First-principles data

r2SCAN+D3(BJ) run on BSe (space group Fmm2) finished: theoretical min. direct gap = 3.272 eV
DFT-r2SCAN run on TiVB4 (space group P6/mmm), superlattice with a 2 + 2 repeat finished: density of electronic states g(E) within roughly 0.4 eV on either side of the Fermi level = 0.272 states/eV per atom
mBJ run on ordered Sc0.875In0.125N (space group I4/mmm) finished: theoretical min. direct gap = 1.232 eV
DFT-r2SCAN run on tetragonal scheelite BiVO4, +1.5% isotropic strain within the (110) plane finished: ΔE vs. the undeformed cell = 3.443 meV/atom, mean biaxial stress (tension positive) = 2.629 GPa